DFT results

At the LC-ωPBE-D3(BJ)/SMD//B3LYP-D4 level, the aqueous cleavage of the Ga-O bond of [Ga(OH)3-OSi(OH)3]⁻ (a cluster model of a silicate of Ga) by HF with H3O⁺ (1 M pre-complexed etchant, +3 explicit H2O, new metal-ligand bond forms first) (remark: this method missed its lab check; the metal has fewer neighbors than in many solids, so may react far more easily than its film; the metal may hold too few waters; ωB97M-V's barriers on metals are below measured ones; forms with a further bridge, which can be much lower, were left out) shows a Gibbs energy barrier at 25 °C (largest rise from the reactants or any minimum reached first) of 27.3 kJ/mol and a log10 of the Eyring rate per bond in s⁻¹ (25 °C, 1 mol/L of preassociated etchant) of 8.0.